Calculated properties

| Crystal | Symmetry | Case | Functional | Mean density of states in a window of roughly ±0.4 eV centred on EF [states/eV per atom] |
|---|---|---|---|---|
| ZrAu | No. 123 | substitutional Pt on the Au site (PtAu), 1/16 substitution | LDA (VWN) | 1.006 |
| TiVSi4 | No. 12 | neutral vanadium vacancy (Vac_{V}), 36-site supercell | r²SCAN+D3(BJ) | 0.339 |
| Ta3Ni | Pm-3n | Fe substituting for Ni, 1 in 8 | PBEsol | 0.921 |
| Pd3Au12In | No. 123 | neutral Pd vacancy (VPd) (site 2 of 2), 32-site supercell | WC | 0.326 |
| NbO | No. 221 | substitutional P on the O site (PO), with 16.7% phosphorus | WC | 0.385 |
| Mg4Au3In | No. 166 | - | PBEsol | 0.290 |
| Pt3NiAl2 | No. 12 | substitutional Ir on the Pt site (IrPt) (next to 6 Al, 2 Ni and 4 Pt), 1/18 substitution | HSE06 | 0.288 |
| Y5Co2Si | No. 69 | substitutional Hf on the Y site (HfY) (5-fold site), 1/20 substitution | HSEsol | 0.638 |